With r²SCAN, we obtain for MnRhIrGa (space group F-43m) a permittivity at 633 nm (ε1) of 7.8 and a permittivity at 633 nm (ε2) of 20.
Calculations on tetragonal YZn2Sn (space group P4/mmm) with r²SCAN yield a permittivity at 633 nm (ε1) of -7.8 and a permittivity at 633 nm (ε2) of 32.
Calculations on SrIrAs (space group I41md) with r²SCAN yield a permittivity at 633 nm (ε1) of 1.2 and a permittivity at 633 nm (ε2) of 14.
Calculations on tetragonal Ba2Ag4Zn3In (space group P-4m2) with r²SCAN yield a permittivity at 633 nm (ε1) of -13 and a permittivity at 633 nm (ε2) of 17.